First-principles data

rock salt LaS [Fm-3m, #225] | PBE | volumetric mass density: 5.592 g/cm^3 | average distance from each atom to its closest neighbor: 2.939 Å | lattice parameter a: 5.878 Å | mean bond length between the S site and its 6 nearest neighbours: 2.939 Å [experimental value: density = 5.61 g/cm³ (x-ray), a = 5.84 Å (rock-salt)]
rhombohedral SnBi intermetallic [R-3m, #166] | WC | DOS within ~0.2 eV of EF: 0.604 states/eV per atom | ⟨vF⟩: 11.42 10⁵ m/s
monoclinic scandium indium nitride ScInN2 [C2/m, #12] | PBE | volume: 12 Å3/atom
rock-salt TiN [Fm-3m], +1.2% biaxial strain in the (001) plane | MEAM (force field) | strain energy: 5.698 meV per atom | average in-plane normal stress (+ tensile, − compressive): 7.699 GPa